{"compound": "CsClO2", "space_group": "Cmcm, orthorhombic", "method": "DFT-r2SCAN", "E_f [eV/atom]": -0.8}
{"compound": "MgRu2Sn2", "space_group": "P4/mbm, tetragonal", "method": "DFT-r2SCAN", "absorptive part of the interband relative permittivity at 3 eV": 9.6, "absorptive part of the interband relative permittivity at 5 eV": 14}
{"compound": "Cs2NaCl3", "space_group": "Cmcm", "method": "r2SCAN+rVV10", "m*_DOS (electrons) [m₀]": 0.44, "effective density of states in the conduction band at room temperature [per cm³]": 7.3e+18, "energy difference between the first and second conduction bands [eV]": 0.64, "valence-band hole effective mass [m₀]": 2.7, "density of states effective mass of holes [m₀]": 4.9, "valence-band effective DOS at room temperature [per cm³]": 2.7e+20}
{"compound": "CsK2Mg3H9", "space_group": "R-3m, rhombohedral", "method": "DFT-r2SCAN", "K quadrupolar coupling magnitude [MHz]": 0.825, "K NQR frequency ν_NQR (highest line) [MHz]": 0.412}
{"compound": "YCuZnP2", "space_group": "P3m1, trigonal", "method": "DFT-r2SCAN", "K0 [GPa]": 99}
{"compound": "Sc5Ir4Sn", "space_group": "P4/mmm, tetragonal", "method": "DFT-r2SCAN", "remark": "metallic, and in good metals electrons carry most of the heat", "B/G ratio": 2.16, "longitudinal speed of sound [km s⁻¹]": 4.55, "sound velocity vT (shear mode) [km s⁻¹]": 2.43, "average elastic wave velocity vm [km s⁻¹]": 2.72, "ΘD [K]": 309, "lower limit of lattice thermal conductivity [W/m·K]": 0.76}
{"compound": "CaPt2AlGe", "space_group": "P4/nmm, tetragonal", "method": "DFT-r2SCAN", "plasma energy [eV]": 4.70, "square root of the mean-square Fermi velocity [×10⁵ m/s]": 5.18, "ρ0 × λ [×10⁻¹⁶ Ω m²]": 12.7, "lowest plasma frequency ωp [eV]": 4.03, "maximum Drude plasma frequency [eV]": 5.00, "best-axis ρλ [×10⁻¹⁶ Ω m²]": 10.6}
{"compound": "MgFeO(BO3) warwickite", "method": "r2SCAN+U", "B/G ratio": 2.05, "longitudinal speed of sound [km s⁻¹]": 8.22, "sound velocity vT (shear mode) [km s⁻¹]": 4.47, "average elastic wave velocity vm [km s⁻¹]": 4.98, "ΘD [K]": 697, "lower limit of lattice thermal conductivity [W/m·K]": 2.1}
{"compound": "Rh2MnIn", "space_group": "P4/mmm, tetragonal", "method": "DFT-r2SCAN", "Bader partial charge averaged over Rh sites [e]": -0.75, "Bader partial charge averaged over Mn sites [e]": 0.84, "Bader partial charge averaged over In sites [e]": 0.65}
{"compound": "AgRhO2", "space_group": "P6_3/mmc, hexagonal", "method": "DFT-r2SCAN", "energy above hull (E_hull) [meV atom⁻¹]": 0.0, "energy of cohesion [eV/atom]": 4.22, "theoretical density [g/cc]": 7.91}
{"compound": "ScPd6Al5", "space_group": "Cmmm, orthorhombic", "method": "DFT-r2SCAN", "absorptive part of the interband relative permittivity at 0.5 eV": 65, "absorptive part of the interband relative permittivity at 0.75 eV": 41, "absorptive part of the interband relative permittivity at 1 eV": 27, "absorptive part of the interband relative permittivity at 1.25 eV": 15, "absorptive part of the interband relative permittivity at 1.5 eV": 11, "absorptive part of the interband relative permittivity at 2 eV": 11}
{"compound": "SrSnS2", "space_group": "Pmn21", "method": "r2SCAN+rVV10", "mh* (∥ c) [m₀]": 0.15, "a-axis hole mass mh,a [m₀]": 0.23, "b-axis hole mass mh,b [m₀]": 4.1}